Simulation summary

1. BaSn2O3 [C2/c, no. 15]: HSE06 with spin–orbit coupling intrinsic carrier concentration at 900 K 4e+15 per cm³
2. lead sulfide [Pnma, no. 62]: r2SCAN with spin–orbit coupling (remark: The undoped crystal's own electrons and holes change the coefficient by 10 μV/K or more up to 10¹⁸ per cm³ at 900 K, and the second set's often at heavier doping and lower temperature too. Those values hang on the gap, and on giving electrons and holes the same relaxation time. r2SCAN usually makes a gap too narrow. HSE06 gives these bands a gap of 1.31 eV) intrinsic carrier concentration at 600 K 1.7e+15 per cm³, intrinsic carrier concentration at 900 K 1.4e+17 per cm³
3. In7GeIrO8 [F-43m]: r2SCAN with spin–orbit coupling (remark: The undoped crystal's own electrons and holes change the coefficient by 10 μV/K or more up to 10¹⁸ per cm³ at 600 K and up to 10²⁰ at 900 K, and the second set's often at heavier doping and lower temperature too. Those values, of which some even have their sign reversed, hang on the gap, and on giving electrons and holes the same relaxation time. r2SCAN usually makes a gap too narrow. HSE06 gives these bands a gap of 1.29 eV; The holes are so heavy that they may hop rather than move in bands, which the calculation assumes) intrinsic carrier concentration at 600 K 9.4e+16 per cm³, intrinsic carrier concentration at 900 K 1.6e+18 per cm³
4. CaIrIn4 [Pmma, no. 51]: r2SCAN with spin–orbit coupling (remark: The undoped crystal's own electrons and holes change the coefficient by 10 μV/K or more up to 10²¹ per cm³ at 300 K, up to 10²¹ at 600 K and up to 10²¹ at 900 K, and the second set's often at heavier doping and lower temperature too. Those values, of which some even have their sign reversed, hang on the overlap, and on giving electrons and holes the same relaxation time. HSE06 gives these bands no gap) intrinsic carrier concentration at 300 K 3.3e+21 per cm³, intrinsic carrier concentration at 600 K 3.3e+21 per cm³, intrinsic carrier concentration at 900 K 3.3e+21 per cm³
5. InAl4Sb5 [Imm2, no. 44]: HSE06 with spin–orbit coupling intrinsic carrier concentration at 900 K 1.1e+16 per cm³
6. La3NS3 [Pnma, no. 62]: r2SCAN with spin–orbit coupling intrinsic carrier concentration at 900 K 8.5e+15 per cm³
7. Y4C3 [I-43d]: r2SCAN with spin–orbit coupling (remark: The undoped crystal's own electrons and holes change the coefficient by 10 μV/K or more up to 10¹⁸ per cm³ at 900 K, and the second set's often at heavier doping and lower temperature too. Those values hang on the gap, and on giving electrons and holes the same relaxation time. r2SCAN usually makes a gap too narrow. HSE06 gives these bands a gap of 1.13 eV) intrinsic carrier concentration at 600 K 2.2e+16 per cm³, intrinsic carrier concentration at 900 K 6.5e+17 per cm³
8. CaYBiSe4 [P2/m, no. 10]: r2SCAN with spin–orbit coupling intrinsic carrier concentration at 600 K 3.5e+14 per cm³, intrinsic carrier concentration at 900 K 4.9e+16 per cm³